compound, symmetry, case, expt., functional, theoretical minimum direct band gap [eV]
BeCdSSe (11-20), #160, 5.8 Å thick layer, -, DFT (PBEsol), 2.243
Al4SiO8 (001), #12, 14.8 Å thick layer, "bulk Al4SiO8 (mullite, Pbam): band gap = 7.7 eV (single crystal, 2:1-mullite)", DFT (PBEsol), 2.629